Calculated properties

film of bcc Na (100) on rock-salt GdSb (100)
functional: r2SCAN+rVV10
interface separation energy: 0.601 J/m²
smallest cross-interface atomic separation: 3.04 Å
Φ(Na) − Φ(GdSb): -1.42 eV

Fm-3m Ag(111) on Pm-3m ThRh3(111)
functional: r2SCAN+rVV10
interface separation energy: 2.80 J/m²
smallest cross-interface atomic separation: 2.82 Å
Φ(Ag) − Φ(ThRh₃): 0.527 eV

film of cubic Sr₃SnO (100) on fcc Cu (100)
functional: r2SCAN+rVV10
interface separation energy: 1.83 J/m²
smallest cross-interface atomic separation: 2.85 Å
Φ(Sr₃SnO) − Φ(Cu): -1.25 eV

film of orthorhombic GeS (001) on cubic BaSnO₃ (110)
functional: r2SCAN+rVV10
interface separation energy: 0.678 J/m²
smallest cross-interface atomic separation: 1.83 Å
interfacial dipole energy: -0.487 eV

film of tetragonal GeO₂ (110) on TiO₂ (100) (P4₂/mnm), lattice match 4
functional: r2SCAN+rVV10
interface separation energy: 0.478 J/m²
smallest cross-interface atomic separation: 2.28 Å
interfacial dipole energy: -0.777 eV

film of tetragonal Zr₂Ni (110) on cubic CdSe (100)
functional: r2SCAN+rVV10
remark: this method failed a lab check: work of separation
interface separation energy: 2.57 J/m²

film of hexagonal Ti (0001) on hexagonal TiB₂ (10-11)
functional: r2SCAN+rVV10
interface separation energy: 4.91 J/m²
smallest cross-interface atomic separation: 2.29 Å
Φ(Ti) − Φ(TiB₂): 0.0326 eV

film of tetragonal Ba₂CaWO₆ (001) on cubic InP (100), lattice match 2
functional: r2SCAN+rVV10
interface separation energy: 1.27 J/m²
smallest cross-interface atomic separation: 2.10 Å
interfacial dipole energy: -2.18 eV

film of bcc Li (110) on orthorhombic FeAl₆ (111)
functional: r2SCAN+rVV10
interface separation energy: 1.67 J/m²
smallest cross-interface atomic separation: 2.60 Å
Φ(Li) − Φ(FeAl₆): -1.08 eV

Pa-3 SrN2O6(111) on R-3m Bi2Se3(0001)
functional: r2SCAN+rVV10
interface separation energy: 0.163 J/m²
smallest cross-interface atomic separation: 3.14 Å
interfacial dipole energy: 0.163 eV

film of cubic MgPd (110) on γ′-Cu₃Al (100)
functional: r2SCAN+rVV10
interface separation energy: 2.83 J/m²
smallest cross-interface atomic separation: 2.53 Å
Φ(MgPd) − Φ(Cu₃Al): -0.678 eV

film of hexagonal NdGa₂ (10-11) on hexagonal WC (10-11)
functional: r2SCAN+rVV10
interface separation energy: 3.51 J/m²
smallest cross-interface atomic separation: 2.21 Å
Φ(NdGa₂) − Φ(WC): -0.343 eV

film of tetragonal NbP (103) on cubic Lu₂O₃ (110)
functional: r2SCAN+rVV10
remark: this method failed a lab check: work of separation
interface separation energy: 1.39 J/m²

film of tetragonal TiAl₃ (001) on cubic TiC (100), lattice match 2
functional: r2SCAN+rVV10
interface separation energy: 2.98 J/m²
smallest cross-interface atomic separation: 2.06 Å
Φ(TiAl₃) − Φ(TiC): -0.396 eV

film of tetragonal Sn (101) on monoclinic PbTi₃O₇ (001)
functional: r2SCAN+rVV10
remark: this method failed a lab check: work of separation
interface separation energy: 0.603 J/m²

film of body-centered tetragonal In (101) on rhombohedral Sb (0001)
functional: r2SCAN+rVV10
interface separation energy: 0.553 J/m²
smallest cross-interface atomic separation: 3.05 Å
Φ(In) − Φ(Sb): -0.233 eV

P42/mnm MgF2(100) on P2/c ZnWO4(010)
functional: r2SCAN+rVV10
interface separation energy: 0.387 J/m²
smallest cross-interface atomic separation: 2.09 Å
interfacial dipole energy: 0.444 eV

film of hexagonal CdS (10-10) on cubic GaAs (111)B
functional: r2SCAN+rVV10
interface separation energy: 1.05 J/m²
smallest cross-interface atomic separation: 2.23 Å
interfacial dipole energy: 0.890 eV

film of cubic CaO (100) on cubic BaF₂ (110)
functional: r2SCAN+rVV10
interface separation energy: 0.518 J/m²
smallest cross-interface atomic separation: 2.32 Å
interfacial dipole energy: 0.858 eV

film of rock-salt InTe (100) on tetragonal WSi₂ (001)
functional: r2SCAN+rVV10
interface separation energy: 1.16 J/m²
smallest cross-interface atomic separation: 2.61 Å
Φ(InTe) − Φ(WSi₂): -0.178 eV

film of wolframite InNbO₄ (110) on SiC (110) (F-43m)
functional: r2SCAN+rVV10
interface separation energy: 2.43 J/m²
smallest cross-interface atomic separation: 1.68 Å
interfacial dipole energy: -0.876 eV

Pd (111) deposited on YF₃ (111)
functional: r2SCAN+rVV10
remark: this method failed a lab check: a work of adhesion's change between two substrates
work of interfacial separation per unit area: 0.630 J/m²
work of adhesion (lesser of the work of separation and twice the metal surface energy): 0.635 J/m²
wetting angle: 132 deg

P4/mmm TiAl(110) on F-43m GaP(110)
functional: r2SCAN+rVV10
remark: this method failed a lab check: work of separation
interface separation energy: 1.92 J/m²

film of hexagonal WB₂ (0001) on orthorhombic MgSiN₂ (120), lattice match 2
functional: r2SCAN+rVV10
remark: this method failed a lab check: work of separation
interface separation energy: 3.38 J/m²